Calculated properties

an O3≡Ge• dangling bond near the GeO2/Ge(111) interface (5.9 Å into the amorphous GeO2 from interface 2, total charge 0, reaction: Ge• + H2 → Ge-H + H) was studied in HISS (remark: one path at one site in one model; not checked against measurements), where its initial-state energy, EIS, with the lone neutral dangling bond and H2 in the gas phase as the energy zero equals -0.01 eV, its energy at the top of the minimum-energy path relative to the unreacted neutral dangling bond and isolated H2 equals 1.00 eV, its relative energy of the final state (zero: separated neutral dangling bond and H2 gas molecule) equals 0.83 eV and its ΔE(∞), reactants and products each at infinite separation equals 0.77 eV.
Within r2SCAN+rVV10, an unsupported (100) nanosheet comprising 8 cationic layers of orthorhombic Pca21-HfO2 (without surface passivation, polar axis along [001]) (remark: not checked against measurements) is found to have an avg. bond length (cation layer no. 1 from the surface, top/bottom avg.) of 2.047 Å, an avg. bond length (cation layer no. 2 from the surface, top/bottom avg.) of 2.110 Å, an avg. bond length (cation layer no. 3 from the surface, top/bottom avg.) of 2.124 Å and an avg. bond length (cation layer no. 4 from the surface, top/bottom avg.) of 2.128 Å.
beta′-CuZn was studied in DFT (r2SCAN) (remark: not checked against measurements), where its ρλ at constant λ equals 7.13 ×10⁻¹⁶ Ω m².
Ti_Hf in free-standing monolayer 1T-HfS2 was studied in dielectric-dependent range-separated hybrid r2SCAN (remark: a charge is only barely stable), where its stable defect charge q (EF = midgap) equals 0.00 e, its maximum stable defect charge q_max equals 2 e and its lower limit of the stable charge-state range equals -2 e.
the reaction CHCHCCHCH* → CHCHC* + C2H2* on Al-terminated θ-CuAl2(001) was studied in optB88-vdW//rev-vdW-DF2 (remark: the same calculation in rev-vdW-DF2 missed its lab check; a much lower path may exist), where its barrier height from the adsorbed reactant to the transition state equals 1.47 eV.
phosphorus-doped 2H-MoS2 (P63/mmc) at a doping level of 7.7×10²⁰ atoms/cm³ (2.08% S-site substitution) (layered crystal in bulk form, ordered neutral dopants, lattice vectors from the r2SCAN+rVV10-relaxed undoped crystal) was studied in r2SCAN on r2SCAN+rVV10 geometries (remark: the same calculation in HSE06 missed its lab check), where its SOC-induced change in optical effective mass (undoped host, rigid bands, same hole concentration) equals 0.0 %.
a free-standing (110) film of 4 cation layers cut from rutile (P42/mnm) SnO2 (2×1 cell, with 2 HCl taken up on each face per 43 Å² cell) was studied in r2SCAN on r2SCAN+rVV10 geometries (remark: not checked against measurements), where its specific surface energy (mean of both faces, relative to the crystal and free HCl at 0 K) equals -0.22 J m⁻², its energy relative to bulk rutile (P42/mnm) and isolated HCl at 0 K equals -74.3 meV per cation and its ΔE per adsorbed HCl with respect to the clean film (negative when adsorption is favored) equals -2.046 eV.
Within transition-state theory on optB88-vdW//r2SCAN+rVV10, the reaction Hf(NO3)4 → Hf(NO3)3* + NO3* on Cu2O(100) with 5.6×10¹⁴ cm⁻² bridging OH (copper native oxide model) (1.43 nm² periodic slab, gas held at 10 Pa) (remark: r2SCAN+rVV10 missed its lab check on sticking probabilities; the product can fall back, so it assumes a further step that takes 1 s; with estimated vibrations) is found to have a log10 of net reaction events per site per second at 150 °C, disregarding competing reactions of -2.5, a log10 of net reaction events per site per second at 250 °C, disregarding competing reactions of -1.8, a log10 of net reaction events per site per second at 350 °C, disregarding competing reactions of -3.8 and a log10 of net reaction events per site per second at 450 °C, disregarding competing reactions of -5.4.